Simulation summary

interstitial Rh in amorphous Hf2Si2O5N2, charge state 0, averaged over the lowest-energy site in each cell by HSE06 on r2SCAN geometries (remark: not checked against measurements; a learned potential made the glass) => E_sol vs. isolated Rh atom -2.62 eV
metathesis reaction Ti(CH3)Cl3 + SiH2Cl2 → TiH(CH3)Cl2 + SiHCl3 in the gas phase by transition-state theory with Eckart tunneling on PW6B95-D3(BJ)//ωB97X-D3(BJ) (remark: not checked against measurements) => log10(k_∞/cm³ molecule⁻¹ s⁻¹) at 100 °C -30.2, log10(k_∞/cm³ molecule⁻¹ s⁻¹) at 200 °C -27.0, log10(k_∞/cm³ molecule⁻¹ s⁻¹) at 300 °C -24.9, log10(k_∞/cm³ molecule⁻¹ s⁻¹) at 400 °C -23.4
gaseous GeMe(OMe), name: methoxo(methyl)germanium by binary-encounter-Bethe (BEB) theory on G0W0 levels//ωB97X-D3(BJ) (remark: not checked against measurements) => electron energy at the ionization cross section maximum 70 eV
Ga on Ti's site in amorphous TiSi, mean over sites by RPBE on r2SCAN geometries (remark: not checked against measurements; a learned potential made the glass; some hops end in hardly any well; some hops differ from the host atom's; only 2 sites gave a value; sites were chosen for an easy hop of the host's atom) => relative activation energy for vacancy hopping vs Ti (barrier difference less binding) -0.46 eV
hydroxylated monoclinic HfO2(-111), with 2.3 terminal OH and 2.3 bridging OH per nm², N atom (in C9H23HfN3; bonded to 2 C and Hf) of the adsorbed product of the step O-Hf(NEtMe)3* + O → O-Hf(NEtMe)2(NMeCHMe)* + OH (earlier: Hf(NEtMe)4 binds at O-H and loses NEtMe as HNEtMe), coverage 0.76 per nm² by PBEsol ΔSCF on r2SCAN+rVV10 geometries (remark: not checked against measurements; the product may have lower forms) => N 1s core-electron binding energy (CEBE) relative to that of N with 2 C and one Hf as bonded neighbors in the free TEMAH molecule 0.34 eV
H/Si(100)-(2×1) at 1 ML coverage (one H on each dimerized Si), band of the C-H stretch of CH2 bonded to two C (mixed with the antisymmetric C-H stretch of CH2 bonded to C and Si; one mode per cell) at the reacting site after the step Si-H* + Si(nPr)Cl3 → Si-Si(nPr)Cl2* + HCl, 1.2 nm² supercell by rev-vdW-DF2 (remark: not checked against measurements; the product may have lower forms) => IR intensity per cell with the field normal to the surface 0.6 km/mol
C on N's site with added H near the interface of Si3N4 on the polar faces of GaN, distance from interface 2 6.0 Å, within GaN, (000-1) N-face in contact with Si3N4 by r2SCAN (remark: one site in one model; shallow levels aren't counted) => sole stable charge state within the GaN band gap 0.00 e
MgO (100) surface, no adsorbates, ligand transfer O* + PCl3 → O-PCl2* + Cl*, which hands Cl to a top Mg atom (originally bonded to 5 O), surface unit cell of 1.41 nm² by ωB97M-V//r2SCAN+rVV10 (remark: not checked against measurements) => pre-reaction adsorption energy, negative for a bound state -1.54 eV, product energy with respect to the separated reactants -1.11 eV